| crystal | space group | theory | remark | magnetic moment [μB per atom] |
|---|---|---|---|---|
| SnGa₂Fe₃ | No. 187 | r2SCAN | - | 0.00 |
| CaFe2O4-type Gd₂BaO₄ | - | r2SCAN | - | 0.00 |
| MnTiO4 | Cmmm | r2SCAN | - | 0.00 |
| wurtzite MgSe | P63mc | r2SCAN+rVV10 | - | 0.00 |
| Cr₂PrSi₂C | No. 123 | PBEsol | 4f moments left out; the magnetic order is undecided | 0.16 |
| Rh4AgP12 | Im-3 | r2SCAN+rVV10 | - | 0.00 |
| Fr2Si4O9 | P-1 | r2SCAN | - | 0.00 |
| UMnPb₂O₆ | No. 146 | r2SCAN+U | - | 0.50 |